r2SCAN+rVV10 gives LiGaAlSbO6 in Pna2_1 an electron density-of-states effective mass of 0.36 m_0, a hole density-of-states effective mass of 7.17 m_0, a closest approach in energy of the next band to the lowest conduction band in the vicinity of the CBM of 1.64 eV, a minimum directional electron effective mass of 0.35 m_0, a heaviest principal electron mass of 0.39 m_0 and an absolute CBM offset between spin channels of 0.00 eV. a calculation of effective masses (r2SCAN on HSE06's structure, without spin-orbit coupling) gives CdSb2O4 in P4_2/mbc an electron density-of-states effective mass of 0.91 m_0, a hole density-of-states effective mass of 5.37 m_0, an average hole effective mass of 1.82 m_0, a closest approach in energy of the next band to the lowest conduction band in the vicinity of the CBM of 0.20 eV, a minimum directional electron effective mass of 0.95 m_0 and a heaviest principal electron mass of 0.96 m_0. r2SCAN gives Li2MgC3 in P-4n2 an electron density-of-states effective mass of 1.09 m_0, a hole density-of-states effective mass of 3.15 m_0, a closest approach in energy of the next band to the lowest conduction band in the vicinity of the CBM of 1.27 eV, a minimum directional electron effective mass of 0.42 m_0, a heaviest principal electron mass of 0.48 m_0 and an absolute CBM offset between spin channels of 0.00 eV. r2SCAN predicts that the bismuth gallium oxide Bi3GaO6 in Cmc2_1 has an electron density-of-states effective mass of 2.76 m_0, a hole density-of-states effective mass of 3.94 m_0, a closest approach in energy of the next band to the lowest conduction band in the vicinity of the CBM of 0.00 eV, a minimum directional electron effective mass of 0.54 m_0, a heaviest principal electron mass of 1.94 m_0 and an absolute CBM offset between spin channels of 0.00 eV.